Computed values

compound; case; method; remark; result
gas-phase dissociation RuCpEt(CO)2 → RuCp(CO)2 + C2H5; -; r²SCAN-D4//ωB97X-D3(BJ); not checked against measurements; ΔE_diss(0 K) 2.04 eV
Ga₂O₃ in the amorphous phase; "Ga atom (neighbours O at 1.84, 1.89, 1.91, 1.91 and 2.30 Å; nearest metal Ga at 2.79 Å; 4.67 Å from the defect) at an O vacancy holding one H (charge 0; as H on metal; the missing O was bonded to 3 Ga; nearest metals Ga at 1.7 Å, Ga at 2.0 Å, Ga at 2.2 Å, Ga at 3.0 Å and Ga at 3.4 Å)"; r2SCAN; "a learned potential made the glass; this form is never the stable one in HSE06"; "Ns↑ − Ns↓ in the atom's PAW sphere 0.005 electrons; p component of the local spin magnetization in the PAW sphere 0.004 electrons; nd↑ − nd↓ in the atom's PAW sphere 0.001 electrons"